DFT results

We ran PBEsol on CMoTi (Pmn2_1) (remark: doubtful) and found that its λep is 0.156 and its electron MFP at 300 K is 9.863 nm.
We ran r2SCAN on AlBV (Cmcm) and found that its λep is 0.345 and its electron MFP at 300 K is 7.305 nm.
We ran r2SCAN on NW2 (Pnnm) and found that its λep is 1.077 and its electron MFP at 300 K is 2.445 nm.
When TaMoSi (Fmmm) is calculated with r2SCAN, the λep is 0.917 and the electron MFP at 300 K is 2.127 nm.
We ran r2SCAN on Mo5V (Cmmm) and found that its λep is 0.283 and its electron MFP at 300 K is 15.55 nm.
We ran r2SCAN on AgAl2LaZn (Imm2) and found that its λep is 0.378 and its electron MFP at 300 K is 8.551 nm.
When GeNiPt2 (Fmmm) is calculated with PBEsol (remark: doubtful), the λep is 0.090 and the electron MFP at 300 K is 13.72 nm.
When Ge3C (R3m) (-2.25% uniaxial strain along [11-20], other dimensions held) is calculated with r2SCAN (remark: doubtful), the λep is 0.240 and the electron MFP at 300 K is 10.50 nm.